DFT (LDA) gives Al<sub>3</sub>B<sub>3</sub>N<sub>5</sub>P [No. 187] (remark: doubtful: it includes the strain energy of another functional's geometry) an E<sub>form</sub> of -0.55 eV atom⁻¹.
PET-MAD-S 1.6 (machine-learned potential) gives ordered Ga<sub>0.5</sub>Al<sub>1.5</sub>PN<sub>3</sub> [No. 156] an E<sub>form</sub> of -0.53 eV atom⁻¹.
DFT (PBE) gives ordered IrGe<sub>0.5</sub>Si<sub>0.5</sub> [No. 11] (remark: doubtful: it includes the strain energy of another functional's geometry) an E<sub>form</sub> of -0.46 eV atom⁻¹.
DFT (r2SCAN) predicts that Nd<sub>2</sub>MnO<sub>4</sub> [No. 139] (remark: doubtful: it includes the strain energy of another functional's geometry) has an E<sub>form</sub> of -2.97 eV atom⁻¹.
RPBE predicts that ZrTa3Si4 [Pmm2] (remark: doubtful: it includes the strain energy of another functional's geometry) has an E<sub>form</sub> of -0.27 eV atom⁻¹.
DFT (PBE) predicts that MoO<sub>2</sub> [No. 225] has an E<sub>form</sub> of -1.68 eV atom⁻¹. Experiment gives MoO2 (P21/c) a formation enthalpy of -583.7 kJ/mol, or -2.0164 eV/atom (298 K, nonstoichiometric compound).
DFT (PBE) predicts that ordered Sc<sub>0.8</sub>In<sub>0.2</sub>N [No. 12] (remark: doubtful: it includes the strain energy of another functional's geometry) has an E<sub>form</sub> of -1.70 eV atom⁻¹.
DFT (PBE) gives ferroelectric orthorhombic HfO<sub>2</sub> (remark: doubtful: it includes the strain energy of another functional's geometry) an E<sub>form</sub> of -3.42 eV atom⁻¹. Experimentally, HfO2 (monoclinic, P21/c) has a formation enthalpy of -1144.7 kJ/mol, or -3.9547 eV/atom (298 K).
PBE+D3(BJ) gives Mg3S2Se [P-3m1] an E<sub>form</sub> of -1.49 eV atom⁻¹.
MACE-MPA-0 (machine-learned potential) gives In3Cu5O4 [C2] an E<sub>form</sub> of -0.55 eV atom⁻¹.
vdW-DF-cx gives a 2D form of WTaS<sub>2</sub>Te<sub>2</sub> an E<sub>form</sub> of -0.49 eV atom⁻¹.
DFT (PBEsol) gives ordered Mg<sub>0.875</sub>Hg<sub>0.125</sub>Se<sub>0.75</sub>Te<sub>0.25</sub> [No. 38] an E<sub>form</sub> of -0.98 eV atom⁻¹.